First-principles data

Formula & Space group & Case & Functional & Result \\
\hline
Ga$_{3}$In$_{3}$SSe$_{5}$ & Cm & +1% (001) biaxial strain & r2SCAN+D3(BJ) & lowest optical phonon at the zone centre (negative if imaginary) 46.60 cm⁻¹ \\
titanium copper germanide (Ti$_{2}$CuGe) & P4/mmm & +0.5% (001) biaxial strain & r2SCAN & lowest optical phonon at the zone centre (negative if imaginary) 114.9 cm⁻¹ \\
Ti-Ag-Cu compound TiAgCu$_{4}$ & F$\bar{4}$3m & under +1.5% shear between [001] and [110] & r2SCAN & lowest optical phonon at the zone centre (negative if imaginary) 96.07 cm⁻¹ \\
YNaSSe & Cmmm & - & r2SCAN & lowest optical phonon at the zone centre (negative if imaginary) 54.83 cm⁻¹ \\
Sc-Pt-Pd compound ScPtPd$_{2}$ & P4/mmm & - & r2SCAN & lowest optical phonon at the zone centre (negative if imaginary) 124.2 cm⁻¹ \\
WC-type TaC & - & - & PET-OMat-S (machine-learned potential) & lowest optical phonon at the zone centre (negative if imaginary) 414.1 cm⁻¹ \\
scandium cadmium oxide (Sc$_{2}$CdO$_{4}$) & R3m & - & PBEsol & lowest optical phonon at the zone centre (negative if imaginary) 60.79 cm⁻¹; mean electronic relative permittivity 4.788; long-wavelength refractive index (mean over directions) 2.188; birefringence (extraordinary less ordinary index) 0.024 \\
strontium indium lead chloride (SrIn$_{2}$PbCl$_{6}$) & R3 & using the CaIn$_{2}$PbCl$_{6}$ cell parameters & PBEsol & lowest optical phonon at the zone centre (negative if imaginary) 36.75 cm⁻¹; mean electronic relative permittivity 3.933; long-wavelength refractive index (mean over directions) 1.983; birefringence (extraordinary less ordinary index) -0.044 \\
sodium lithium beryllium antimonide (NaLiBe$_{2}$Sb$_{2}$) & P$\bar{3}$m1 & - & MACE-MPA-0 (machine-learned potential) & lowest optical phonon at the zone centre (negative if imaginary) 59.28 cm⁻¹ \\
Sn2CSi & R3m & - & PBEsol & lowest optical phonon at the zone centre (negative if imaginary) -54.75 cm⁻¹ \\
In6P5As & P-4m2 & - & PBEsol & lowest optical phonon at the zone centre (negative if imaginary) 42.73 cm⁻¹; mean lattice thermal conductivity at 300 K 30.47 W/(m K); lattice thermal conductivity across the c axis at 300 K 33.30 W/(m K); mean lattice thermal conductivity at 300 K with a single isotope of each element 30.60 W/(m K) \\
Ti2HgI2Br2 & C2/m & - & PBEsol & lowest optical phonon at the zone centre (negative if imaginary) 12.00 cm⁻¹ \\